With ωB97X-D3(BJ), we obtain for gaseous Rh(N2) (name: (dinitrogen)rhodium) a Hirshfeld partial charge on rhodium of 0.07 e, a Hirshfeld charge on the dinitrogen ligand of -0.07 e, an integrated spin density on the Rh atom (Hirshfeld partitioning) of 1.02 and a Hirshfeld spin population on the dinitrogen ligand of -0.03. Calculations on a C atom (in a molecule with no bond to the surface; bonded to H, N and C; one of 2 alike) of intact adsorbed pyridine on α-cristobalite SiO2(101) with 2.4 OSiMe3 and 2.4 OH per nm² (coverage 0.61 per nm²) with HSE06 ΔSCF on r2SCAN+rVV10 geometries (remark: not checked against measurements; one of several forms of this termination) yield a core-level C 1s binding-energy shift (relative to C bonded to H, N and C in gaseous pyridine) of -0.43 eV. With r2SCAN meta-GGA, we obtain for an O atom (bonded to 3 In; 2.73 Å from the defect) at an O vacancy holding two H (charge +2; as one H on metal and a hydroxyl; the missing O was bonded to 3 In; nearest metals In at 1.8 Å, In at 2.2 Å, In at 2.3 Å, In at 3.7 Å and In at 3.7 Å) in amorphous ternary oxide containing indium and gallium in a mole ratio of 3 to 1 (remark: not checked against measurements; a learned potential made the glass; without the cell's charged background, about 0.2 eV higher per unit of positive charge; with the core hole its sign may differ) an O 1s binding energy shift without final-state effects, relative to the O average in the defect-free film of 0.16 eV and an O 1s binding energy shift in the initial-state approximation, relative to the same atom without the defect of 0.33 eV. Calculations on an isolated pair of neutral F and Ca atoms (lowest electronic state found, relative to the separate atoms) with scalar-relativistic CCSD(T) (remark: not checked against measurements) yield an interaction energy at a separation of 1.5 Å of -1.715 eV and an interaction energy at a separation of 1.6 Å of -3.494 eV.